Simulation summary

Task: estimate the r2SCAN+D3(BJ) result for In6P5As (C222) (+1.2% biaxial strain in the (001) plane).
Answer: electron effective mass 0.06 mₑ

Q: What does DFT (PBEsol) give for a sheet of W2MoS6 (+0.5% biaxial strain in its plane)?
A: The electron effective mass is 0.37 mₑ.